Calculated properties

compound & case & theory & remark & NQCC C_Q for ¹⁷O [MHz] \\
\hline
amorphous In-Zn oxide (In:Zn = 5:1) & O atom (bonded to 2 In and 2 Zn at 2.00 to 2.26 Å), defect-free, quenched sample 4 & r2SCAN with semicore states & such values missed their lab check; a learned potential made the glass & -1.77 \\